DFT results

We ran CCSD(T)//ωB97X-D3(BJ) on the gas-phase dissociative electron attachment e⁻ + GaMe2(OH) → GaMe2⁻ + OH (remark: not checked against measurements) and found that its thermochemical threshold energy at 0 K is 3.71 eV.
When MoO2Br2 adsorbed on clean (110) surface of molybdenum (supercell area of 1.12 nm²) is calculated with transition-state theory on rev-vdW-DF2//r²SCAN+rVV10 (remark: this method missed its lab check on desorption; the adsorbed molecule has a nearly broken bond), the Arrhenius activation energy of molecular desorption (250 °C) is 5.01 eV, the log10 of the rate constant of molecular desorption in s⁻¹ (150 °C) is -41.4, the log10 of the rate constant of molecular desorption in s⁻¹ (250 °C) is -30.0, the log10 of the rate constant of molecular desorption in s⁻¹ (350 °C) is -22.3 and the log10 of the rate constant of molecular desorption in s⁻¹ (450 °C) is -16.7.
When the reaction MoO2Cl2 → MoCl* + O* + O* + Cl* (in which further bonds part too) on clean (110) surface of tungsten (supercell area of 1.13 nm²) is calculated with r²SCAN+rVV10 (remark: other bonds change too), the Bader charge of the reacting Mo atom at the transition state is 1.01 e and the Bader charge of the reacting O atom at the transition state is -1.15 e.
We ran DFT (LDA) on polar orthorhombic (Pca21) ZrO2 with Ti on 6.25% of the cation sites ((001) film at +2% biaxial strain, one quasi-random Zr30Ti2O64 cell, uniform polarization reversal with oxygen crossing the cation planes, through Pbcm) (remark: not checked against measurements) and found that its switching barrier is 123.0 meV per formula unit, its energy of the reversed state relative to the start, with the dopants left in place is 0.2 meV per formula unit and its spontaneous polarization (half the charge switched along c) is 71.1 μC/cm².
We ran ωB97M-V/SMD//B3LYP-D4 on the first transition state in the aqueous cleavage of the Si-N bond of Si(NH2)-NH at a corner of the cage Si4(NH)6, whose other corners bear H (a cluster model of silicon nitride) by F⁻ (3 further explicit waters, etchant at 1 mol/L, associative path; at this point: Si-F forms) and found that its Si-N Wiberg bond order (bond to the leaving group) is 0.66, its intrinsic atomic orbital charge on the central Si is 1.70 e, its intrinsic atomic orbital charge on the leaving N is -1.17 e and its Si-F Wiberg bond order (forming bond) is 0.17.
We ran harmonic transition-state theory on rev-vdW-DF2 on Al(CH3)2Cl(ads) → Al(CH3)Cl(ads) + CH3(ads) on Co(0001) (remark: this method missed its lab check on barriers; it probably has a faster way to split; only an estimate, as no saddle converged; a reactant or product has no intact minimum) and found that its log10 of the backward rate constant in s⁻¹ (300 °C, per site at unit coverages) is -1.7.
When an O atom (bonded to C and Si; accepting an H bond from O) of intact adsorbed Si(nPr)(OMe)3 on (-111)-oriented monoclinic HfO2 after surface hydroxylation (2.3 × 10¹⁴ terminal and 2.3 × 10¹⁴ bridging OH groups/cm²) (at a coverage of 0.76/nm²) is calculated with r²SCAN ΔSCF on r²SCAN+rVV10 geometries (remark: not checked against measurements), the core-level O 1s binding-energy shift (relative to O bonded to C and Si in gaseous Si(nPr)(OMe)3) is -0.52 eV, the initial-state part of the O 1s shift (relative to O bonded to C and Si in gaseous Si(nPr)(OMe)3) is 0.67 eV and the final-state (screening) part of the O 1s shift (relative to O bonded to C and Si in gaseous Si(nPr)(OMe)3) is -1.19 eV.
We ran rev-vdW-DF2//r²SCAN+rVV10 on (cyclopentadienyl)tris(dimethylamido)hafnium adsorbed on a full inhibitor layer of aniline (bound by aniline → C6H6N* + ½ H2; 1.9 per nm²) on clean (0001) surface of ruthenium (supercell area of 1.57 nm²) (remark: not checked against measurements) and found that its molecular adsorption energy (negative if bound) is -0.94 eV.
When titanium at the coincidence interface joining Ru(0001) to bcc Ta(110) (area per solute 0.76 nm², surface cell ratio 6:5, relative rotation 19.5°, residual Ta strain 0.2% / -1.8%) is calculated with RPBE (remark: not checked against measurements; an idealized interface, with no sites tried inside the Ta), the segregation energy from a substitutional site in bulk Ru (negative if bound) (most stable site) is -0.21 eV.
We ran scalar-relativistic r²SCAN on an isolated neutral O–Mg atom pair (lowest-energy state found, μ > 0 for Mg(δ+) polarity) and found that its dipole moment (0.7 Å apart) is -2.90 D, its dipole moment (0.8 Å apart) is -2.77 D, its dipole moment (0.9 Å apart) is -1.90 D, its dipole moment (1 Å apart) is 0.53 D, its dipole moment (1.1 Å apart) is 1.73 D and its dipole moment (1.2 Å apart) is 2.90 D.
When the gas-phase dissociation SiMe2(NHtBu)⁺ → SiMe2⁺ + NHtBu is calculated with ωB97M-V//ωB97X-D3(BJ) (remark: not checked against measurements), the dissociation energy at 0 K is 5.52 eV.
We ran ωB97M-V/SMD//B3LYP-D4 on the cleavage of the Nb–O bond by HF in water for the NbO(OH)2-ONbO(OH)2 cluster model of Nb2O5 (3 extra explicit H2O, [etchant] = 1 M, incoming ligand coordinates to the metal first) (remark: this method missed its lab check; includes the metal's uptake of water; the metal may hold too few waters; forms with a further bridge, which can be much lower, were left out) and found that its Gibbs energy of the reactant complex relative to the separated reactants (25 °C) is 13.6 kJ/mol, its Gibbs energy of the first transition state relative to the separated reactants (Nb-F forms and 2 H transfers, 25 °C) is 24.6 kJ/mol, its Gibbs energy of the intermediate relative to the separated reactants (with the bond whole and a new group other than water on the metal, 25 °C) is -43.4 kJ/mol and its Gibbs energy of the product complex relative to the separated reactants (25 °C) is -17.9 kJ/mol.
When the deprotonation of [Rh(OH)3(H2O)3] to [Rh(OH)4(H2O)2]⁻ and H⁺ in aqueous solution is calculated with PBE0-D3(BJ)/SMD//B3LYP-D4 with 12 explicit outer waters (remark: the same calculation in ωB97M-V/SMD missed its lab check; the method's mean absolute error on like measurements is 2.2 log units), the pKa at 25 °C is 7.7.
We ran r²SCAN with HSE06 band edges on Al on Ge's site in rutile GeO2 (P42/mnm) (with the pure elements as reservoirs) (remark: not checked against measurements) and found that its formation energy with Fermi level in mid gap is -3.00 eV and its most stable charge with Fermi level in mid gap is -1 e.
When the gas-phase dissociation Si(SiH3)F2⁺ → Si(SiH3)F⁺ + F is calculated with ωB97M-V//ωB97X-D3(BJ) (remark: not checked against measurements), the dissociation energy at 0 K is 6.13 eV.
When gaseous RuH2Cl2 (name: dichlorodihydridoruthenium) is calculated with r²SCAN-D4//ωB97X-D3(BJ) (remark: the singlet is spin-contaminated, so the true gap is probably about twice this), the electronic energy of the singlet relative to the triplet is 0.32 eV.